| compound | case | functional | remark | Ge 2p BE shift vs. the defect-free crystal in the initial-state approximation (single atom 2.4 Å from the defect centre, 3rd highest in value of 3 environments at this distance) [eV] | initial-state Ge 2p BE shift vs. pristine bulk (2-atom average, 2.4 Å from defect center, 2nd highest value of 3 site types there) [eV] | initial-state Ge 2p ΔBE referenced to the defect-free host (1 atom, distance to defect center 2.4 Å, algebraic maximum over 3 nonequivalent sites at that distance) [eV] | Ge 2p core-electron binding energy shift ΔCEBE referenced to defect-free bulk (initial-state model, mean of 2 atoms at a distance of 3.8 Å from the defect centre) [eV] | Ge 2p core-electron binding energy shift ΔCEBE referenced to defect-free bulk (initial-state model, mean of 2 atoms at a distance of 3.9 Å from the defect centre) [eV] | Ge 2p BE shift vs. the defect-free crystal in the initial-state approximation (single atom 4.0 Å from the defect centre, 3rd highest in value of 3 environments at this distance) [eV] |
|---|---|---|---|---|---|---|---|---|---|
| alpha-germanium | Pd_Ge, using measured cell parameters, net charge -2 | r²SCAN | such values missed their lab check; the ground state's spin is unsure; one k-point can split like atoms by about 0.3 eV | -1.09 | -0.97 | -0.57 | -0.36 | -0.52 | -0.60 |